Calculated properties

compound & symmetry & functional & volume [Å^3/atom] \\
\hline
Sc3Rh2PdGa3 & P-62m & DFT (r2SCAN) & 17 \\
Rh2Ir3Pt3 & C222 & DFT (r2SCAN) & 14 \\
Sn5BiSe6 & C2/m & DFT (PBEsol) & 27 \\
PtSe & R-3m & r2SCAN+D3(BJ) & 20 \\
NbW & Cmmm & r2SCAN-L & 17 \\
TiTaSnTe6 & P1 & rVV10 & 31 \\
Sr2TiMoO6 & P4/mmm & SevenNet-0 (machine-learned potential) & 13 \\
Ti3FeRh2 & P4/mmm & r2SCAN+rVV10 & 14 \\
La3Pt3Ni & Imm2 & DFT (PBEsol) & 23 \\
TiBi2 & Fddd & PET-OMat-S (machine-learned potential) & 25 \\
Ca2C3 & Pnnm & DFT (PBEsol) & 17 \\
TiAuAl & F-43m & r2SCAN+D3(BJ)-ATM & 18 \\